Calculated properties

Crystal  Space group  System  Functional  Result
(011)-oriented Ba2VO4 surface  P2_1/c  on: cation, u: V 4  r2SCAN+U with 4 eV on V  adsorption energy E_ads of CO on a surface metal or metalloid cation -0.25 eV
(23-1)-oriented Ti4GeSi7 surface  P-1  -  DFT-r2SCAN  surface energy 1.57 J m-2
Ta2OsB2  P4/mnc  isolated Cu impurity  DFT-r2SCAN  dissolution energy of copper 0.81 eV; Cu solution enthalpy at saturation 0.81 eV; relaxation volume of the Cu solute -2.4 Å³; enthalpy of solution at saturation relative to that from the pure element 0.00 eV
(111)-oriented NbReSi surface  Pnma  -  DFT-r2SCAN  surface energy 2.35 J m-2